Calculated properties

Calculations on an isolated Co adatom on Cu(111) with 25% Ge in the top layer with r2SCAN+rVV10 (remark: the added element's arrangement is assumed) yield a d(ad–Cu), shortest, most stable site of 2.35 Å, a height above the topmost atom of the clean surface at the most stable adsorption site of 1.62 Å, a Bader partial charge at the energetically preferred site of 0.23 e and an abs(μ_spin) on the adatom (Hirshfeld, lowest site) of 2.04 Bohr magnetons.

Calculations on a single Co adatom on two layers of pseudomorphic Cu on Ir(111) with r2SCAN+rVV10 (remark: the added element's arrangement is assumed) yield a nearest-neighbour distance to Cu at the saddle point for the most facile hop of 2.32 Å, a perpendicular height at the transition state for the most favourable hop, referenced to the clean surface's highest atom of 1.65 Å, a Bader charge at the saddle point for the most favorable hop of 0.12 e and an adatom local spin magnetic moment, magnitude, by Hirshfeld analysis at the saddle of the minimum-barrier hop of 2.15 Bohr magnetons.